Computed values

Crystal & Case & Functional & Remark & ⁶⁷Zn NQCC (C_Q) [MHz] \\
\hline
amorphous InGaZnO4 (cooled at 3 K/ps) & Zn atom (bonded to 4 O; to 5 O without the defect; 2.49 Å from the defect) at an O vacancy holding one H (charge -1; as H on metal; the missing O was bonded to 1 In, 1 Ga and 2 Zn; nearest metals Ga at 1.7 Å, Zn at 1.9 Å, In at 2.4 Å, Zn at 2.5 Å and Ga at 3.5 Å) & HSE06 on r2SCAN geometries & such values missed their lab check; a learned potential made the glass; it may ionize in a larger cell; metals trap two of the electrons, and in HSE06 such forms are almost never as stable as charge +1 & -38.1 \\